LaYBiTe [R3m], neutral Bi-on-Y antisite, 52-atom cell, from the pure elements by PET-OMat-S (machine-learned potential) => formation energy E_f 2.71 eV